Simulation summary

formula & space group & case & method & remark & work function [eV] \\
\hline
orthorhombic ZrSi2 & Cmcm & unsupported nanowire of diameter 0.42 nm with its axis along [001], made, 3 atoms per repeat, as ZrSi2 & RPBE on rescaled r²SCAN geometries & this method missed its lab check on elements' work functions & 3.85 \\